At the r²SCAN + Landauer transport level, an asymmetric Σ3 (552)/(112) grain boundary with a [11̄0] tilt axis in bcc Ta (remark: this method missed its lab check; may depend on the cell's size; may not be converged) shows an areal resistance of 1.18 fΩ m², a ⟨R⟩ for electrons impinging from the (552) grain of 66.8 %, a ⟨R⟩ for electrons impinging from the (112) grain of 67.1 % and a ballistic Landauer conductance per unit area of 0.5678 ×10¹⁵ S/m². According to PBEsol + Landauer transport, an asymmetric Σ3 (552)/(112) grain boundary with a [11̄0] tilt axis in bcc Nb (remark: the same calculation in r2SCAN missed its lab check) has an areal resistance of 0.509 fΩ m², a ⟨R⟩ for electrons impinging from the (552) grain of 48.9 %, a ⟨R⟩ for electrons impinging from the (112) grain of 49.2 % and a ballistic Landauer conductance per unit area of 0.9645 ×10¹⁵ S/m². At the LAK + Landauer transport level, the bcc W(110) / 1 atomic plane of bcc Ta(110) / bcc W(110) junction (listed from the bottom up, strained by up to 2.7%, close-packed rows parallel) (remark: the same calculation in r2SCAN missed its lab check on sharp joins of pure metals; an idealized interface) shows an areal resistance of 1.07 fΩ m², a mean electron reflectance of 43.2 % and a ballistic Landauer conductance per unit area of 0.4033 ×10¹⁵ S/m². According to LAK + Landauer transport, the hcp Ru(0001) / about 20 Å of melt-quenched TaN / hcp Ru(0001) junction (most stable of 3 small samples, stacking sequence given bottom to top, close-packed rows aligned) (remark: the same calculation in r2SCAN missed its lab check on sharp joins of pure metals; a learned potential made the glass) has an areal resistance of 7.05 fΩ m², a mean electron reflectance of 92.3 % and a ballistic Landauer conductance per unit area of 0.1308 ×10¹⁵ S/m². According to r²SCAN + Landauer transport, the fcc Rh(111) / 7 atomic planes of Ta-terminated rock-salt TaN(111) / fcc Cu(111) junction (stacking sequence from the bottom, 12:9:13 surface-cell match, coherency strain at most 1.2%, relative azimuthal rotation of close-packed rows between neighbours 30° then 14°) (remark: this method missed its lab check on sharp joins of pure metals; an idealized interface; a layer is distorted or partly rebuilt; it has moments that may be an artifact; a lower structure may exist) has an areal resistance of 2.49 fΩ m², an average reflection probability R for electrons incident from the lower Rh side of 85.9 %, an average reflection probability R for electrons incident from the upper Cu side of 71.6 % and a ballistic Landauer conductance per unit area of 0.3163 ×10¹⁵ S/m². According to r²SCAN + Landauer transport, the Σ75 (7-51)[11-2] symmetric tilt grain boundary in CsCl-type IrAl (remark: this method missed its lab check on pure metals' clean boundaries; may not be converged) has an areal resistance of 7.16 fΩ m², a mean electron reflectance of 69.0 % and a ballistic Landauer conductance per unit area of 0.09631 ×10¹⁵ S/m². At the PBEsol + Landauer transport level, the Ir2Si-terminated MnP-type IrSi(101) / 7.3 Cl atoms per nm² / Ir2Si-terminated MnP-type IrSi(101) junction (listed from the bottom up, close-packed rows parallel, the two leads twinned) (remark: the same calculation in r2SCAN missed its lab check on sharp joins of pure metals; an idealized interface; may not be converged) shows an areal resistance of 8.39 fΩ m², a mean electron reflectance of 68.4 % and a ballistic Landauer conductance per unit area of 0.08142 ×10¹⁵ S/m². According to LAK + Landauer transport, the asymmetric 61.9° grain boundary (1 -5 5)/(-7 -1 1) (Σ17) in fcc Al (remark: the same calculation in r2SCAN missed its lab check) has an areal resistance of 0.384 fΩ m², a ⟨R⟩ for electrons impinging from the (1 5̄ 5) grain of 32.5 %, a ⟨R⟩ for electrons impinging from the (7̄ 1̄ 1) grain of 36.8 % and a ballistic Landauer conductance per unit area of 0.9041 ×10¹⁵ S/m². At the r²SCAN + Landauer transport level, the I2 stacking fault on (0 0 0 1) with displacement vector 1/3[1 0 -1 0] in hcp Ru (remark: this method missed its lab check) shows an areal resistance of 0.233 fΩ m², a mean electron reflectance of 28.1 % and a ballistic Landauer conductance per unit area of 1.205 ×10¹⁵ S/m². At the LAK + Landauer transport level, the (1̄ 0 2)//(0 2 1̄) asymmetric boundary (113°) in MnP-structured NiSi (remark: the same calculation in r2SCAN missed its lab check on pure metals' clean boundaries) shows an areal resistance of 2.21 fΩ m², a ⟨R⟩ for electrons impinging from the (1̄ 0 2) grain of 56.1 %, a ⟨R⟩ for electrons impinging from the (0 2 1̄) grain of 54.8 % and a ballistic Landauer conductance per unit area of 0.2505 ×10¹⁵ S/m². According to r²SCAN + Landauer transport, Al substituting for Sc at the asymmetric 35.4° grain boundary (1 -4 1)/(-11 -4 5) (Σ27) in L12 Al3Sc (most stable configuration found, antisite areal density 0.94 nm⁻²) (remark: this method missed its lab check on pure metals' clean boundaries) has an areal resistance of 1.64 fΩ m², a ⟨R⟩ for electrons impinging from the (1 4̄ 1) grain of 48.9 %, a ⟨R⟩ for electrons impinging from the (1̄1 4̄ 5) grain of 47.7 % and a ballistic Landauer conductance per unit area of 0.2950 ×10¹⁵ S/m². According to r²SCAN + Landauer transport, the Σ29 (730)[001] symmetric tilt grain boundary in rock-salt TiN (remark: this method missed its lab check on pure metals' clean boundaries; may not be converged) has an areal resistance of 1.66 fΩ m², a mean electron reflectance of 66.8 % and a ballistic Landauer conductance per unit area of 0.4019 ×10¹⁵ S/m². According to r²SCAN + Landauer transport, the C54 TiSi2(001) / about 10 Å of melt-quenched TiN / C54 TiSi2(001) junction (mean of 3 small samples, listed from the bottom up, close-packed rows parallel, with a the shortest axis and c the longest) (remark: this method missed its lab check on sharp joins of pure metals; a learned potential made the glass) has an areal resistance of 5.52 fΩ m². According to LAK + Landauer transport, the Si-terminated fluorite CoSi2(111) / C54 TiSi2(001) junction (listed from the bottom up, matched at 7:4 surface cells, strained by up to 2.3%, each crystal's close-packed rows turned from the last one's by 10°, with a the shortest axis and c the longest) (remark: the same calculation in r2SCAN missed its lab check on sharp joins of pure metals; an idealized interface) has an areal resistance of 2.28 fΩ m², an average reflection probability for electrons incident from the lower CoSi₂ of 68.8 %, an average reflection probability of electrons arriving from the overlying TiSi₂ of 49.7 % and a ballistic Landauer conductance per unit area of 0.2604 ×10¹⁵ S/m². According to LAK + Landauer transport, the Ru (hcp)/TiN (rock salt, 4 atomic layers)/Ru (hcp) stack in the (0001)/(001)/(0001) orientation (stacking sequence from the bottom, 16:11:16 surface-cell match, coherency strain at most 2.1%, relative azimuthal rotation of close-packed rows between neighbours 4° then 4°) (remark: the same calculation in r2SCAN missed its lab check on sharp joins of pure metals; an idealized interface) has an areal resistance of 1.83 fΩ m², a mean electron reflectance of 75.6 % and a ballistic Landauer conductance per unit area of 0.4136 ×10¹⁵ S/m². At the LAK + Landauer transport level, the Os-rich 1/2[1 1̄ 1](2 1 0) APB in CsCl-type OsAl (remark: the same calculation in r2SCAN missed its lab check on pure metals' clean boundaries) shows an areal resistance of 1.91 fΩ m², a mean electron reflectance of 71.6 % and a ballistic Landauer conductance per unit area of 0.3748 ×10¹⁵ S/m². According to LAK + Landauer transport, the asymmetric 48.2° grain boundary (5 -7 1)/(-1 -1 1) (Σ15) in fcc Cu (remark: the same calculation in r2SCAN missed its lab check) has an areal resistance of 0.236 fΩ m², a ⟨R⟩ for electrons impinging from the (5 7̄ 1) grain of 22.6 %, a ⟨R⟩ for electrons impinging from the (1̄ 1̄ 1) grain of 19.8 % and a ballistic Landauer conductance per unit area of 0.8969 ×10¹⁵ S/m². According to PBEsol + SOC + Landauer transport, the fcc Rh(111) / MnP-type PtSi(010) junction (listed from the bottom up, matched at 16:3 surface cells, strained by up to 2.2%, each crystal's close-packed rows turned from the last one's by 8°) (remark: the same calculation in r2SCAN missed its lab check on sharp joins of pure metals; an idealized interface) has an areal resistance of 1.86 fΩ m², an average reflection probability R for electrons incident from the lower Rh side of 86.1 %, an average reflection probability of electrons arriving from the overlying PtSi of 24.3 % and a ballistic Landauer conductance per unit area of 0.2971 ×10¹⁵ S/m². At the r²SCAN + Landauer transport level, the N-terminated rock-salt TiN(111) / CsCl-type RuAl(110) junction (listed from the bottom up, matched at 10:6 surface cells, strained by up to 1.2%, each crystal's close-packed rows turned from the last one's by 19°) (remark: this method missed its lab check on sharp joins of pure metals; an idealized interface; it has moments that may be an artifact) shows an areal resistance of 1.50 fΩ m², an average reflection probability for electrons incident from the lower TiN of 66.2 %, an average reflection probability of electrons arriving from the overlying RuAl of 67.4 % and a ballistic Landauer conductance per unit area of 0.4445 ×10¹⁵ S/m². At the PBEsol + Landauer transport level, the fcc Al(111) / Al-terminated θ-CuAl2(110) junction (lowest layer listed first, 3 and 1 surface cells matched, strain within 1%, close-packed rows parallel) (remark: the same calculation in r2SCAN missed its lab check on sharp joins of pure metals; an idealized interface) shows an areal resistance of 0.565 fΩ m², an average reflection probability R for electrons incident from the lower Al side of 53.2 %, an average reflection probability of electrons arriving from the overlying CuAl₂ of 25.3 % and a ballistic Landauer conductance per unit area of 0.6956 ×10¹⁵ S/m². According to r²SCAN + Landauer transport, the asymmetric 52.2° grain boundary (5 -11 3)/(-5 -9 7) (Σ31) in bcc Mo (remark: this method missed its lab check) has an areal resistance of 0.913 fΩ m², a ⟨R⟩ for electrons impinging from the (5 1̄1 3) grain of 52.5 %, a ⟨R⟩ for electrons impinging from the (5̄ 9̄ 7) grain of 52.1 % and a ballistic Landauer conductance per unit area of 0.5726 ×10¹⁵ S/m². According to PBEsol + Landauer transport, the Σ13 (510)[001] symmetric tilt grain boundary in CsCl-type RhAl (remark: the same calculation in r2SCAN missed its lab check on pure metals' clean boundaries) has an areal resistance of 2.79 fΩ m², a mean electron reflectance of 56.9 % and a ballistic Landauer conductance per unit area of 0.2040 ×10¹⁵ S/m². At the r²SCAN + Landauer transport level, the Si-terminated fluorite CoSi2(111) / one sheet of graphene / Si-terminated fluorite CoSi2(111) junction (listed from the bottom up, matched at 3:7:3 surface cells, each crystal's close-packed rows turned from the last one's by 11° then 11°, the two leads aligned, taking the sheet's zigzag rows) (remark: this method missed its lab check on sharp joins of pure metals; an idealized interface) shows an areal resistance of 27.3 fΩ m², a mean electron reflectance of 95.8 % and a ballistic Landauer conductance per unit area of 0.03507 ×10¹⁵ S/m². According to r²SCAN + Landauer transport, a junction of two C49-phase ZrSi₂(001) electrodes separated by a layer of O with an areal density of 2.4 atoms nm⁻² (listed in order from bottom to top, close-packed rows aligned in plane) (remark: this method missed its lab check on sharp joins of pure metals; an idealized interface; may not be converged) has an areal resistance of 1.05 fΩ m², a mean electron reflectance of 28.0 % and a ballistic Landauer conductance per unit area of 0.2675 ×10¹⁵ S/m².